At the GGA-PBEsol level, monoclinic LaTaN2O in No. 11 shows a polycrystalline shear modulus in the Voigt-Reuss-Hill approximation of 40.90 GPa, a Hill Young's modulus EH of 109.5 GPa, a Hill-averaged Poisson ratio of 0.339, a longitudinal acoustic velocity (polycrystalline average) of 4.894 km/s and an isotropic aggregate VS of 2.416 km/s.
According to DSH, Bi replacing Si (Bi_Si) in monoclinic Cu2CdSiSe2Te2 in No. 5 (1 in 5) has a calculated largest energy gap near the Fermi level of 0.798 eV and a largest atomic spin magnetic moment of 0.160 μB.
According to r2SCAN+SOC, a (10-10) slab of trigonal MgPb2Se3 in No. 164 (3.6 Å film) has a specific surface energy of 0.43 J/m^2.
According to MACE-MPA-0 (machine-learned potential), CoGa2Al6 in Immm (remark: without LO-TO splitting) has a maximum zone-center phonon frequency (no LO-TO splitting) of 304 cm⁻¹.
According to GGA-PBEsol, Ag replacing Pd (Ag_Pd) (site 2 of 2) in hexagonal Co3Pd4Ni in No. 187 (25% Ag) has a mean density of states in a window of roughly ±0.4 eV centred on EF of 1.087 states/eV per atom, a near-EF spin polarization of -65.65 %, a total spin magnetic moment of the cell of 7.086 μB and a largest atomic spin magnetic moment of 1.911 μB.
Measurements on undoped Mg2SiO4 (forsterite, Pnma) find a band gap of 8.7 eV (300 K, normal-incidence specular reflectance). At the HISS level, C replacing O (C_O) (site 1 of 2) in trigonal Mg2SiO4 in No. 164 (1 in 24) shows a calculated largest energy gap near the Fermi level of 4.849 eV, a calculated HOMO-LUMO gap of 4.849 eV, a total spin magnetic moment of the cell of 2 μB and a largest atomic spin magnetic moment of 0.982 μB.
According to r2SCAN+SOC, Sn replacing Ga (Sn_Ga) in cubic Cr6GaGe in No. 200 (1 in 4) has a mean density of states in a window of roughly ±0.4 eV centred on EF of 0.710 states/eV per atom.
At the GGA-PBEsol level, Sb replacing Te (Sb_Te) in orthorhombic Y2Se2Te in No. 71 (1 in 7) shows a calculated HOMO-LUMO gap of 0.312 eV.
According to r2SCAN+rVV10, a neutral native I interstitial (I_i) in tetragonal Cs3MnI5 in No. 140 (36-atom cell) has a total spin magnetic moment of the cell of 19 μB and a largest atomic spin magnetic moment of 4.512 μB.
At the r²SCAN level, Ti replacing Hf (Ti_Hf) (13-fold site) in tetragonal Hf3Cu in No. 123 (1 in 24) shows an a-axis lattice constant of 3.140 angstrom, a unit-cell edge length c of 7.829 angstrom, an avg. dopant–NN distance (13 neighbors) of 3.019 angstrom and a relative change in mean atomic volume of -0.770 %.
According to r2SCAN+D3(BJ)-ATM, a neutral Ge vacancy in Sr3Ga3Ge2TaO14 in P321 (46-atom cell, from the pure elements) has an energy of formation of 11.35 eV.
According to r²SCAN, Ca2HfO4 in Pbam has an E_f of -3.60 eV per atom.
At the GGA-PBEsol level, ZrTi3C2Se2 in P3m1 shows a bulk elastic modulus of 172 GPa.
At the HSE06 level, monoclinic YAgTeSe in No. 10 shows a crystallographic density Dx of 6.204 g/cm^3, an average nearest-neighbor distance ⟨dNN⟩ of 2.840 angstrom, a mean nearest-neighbour (NN) distance of selenium for a coordination number of 6 of 3.008 angstrom and a mean nearest-neighbour (NN) distance of tellurium for a coordination number of 6 of 3.003 angstrom.
At the r²SCAN level, the (010) surface of Ba3Ag2Sn2 in C2/m (4.9 Å film) shows a mean density of states in a window of roughly ±0.2 eV centred on EF of 0.781 states/eV per atom.
According to HSE06, a neutral Sn vacancy (V_Sn) (site 3 of 8) in triclinic Sn8Ge2S9Se in No. 1 (40-atom cell) has a calculated HOMO-LUMO gap of 0.000 eV.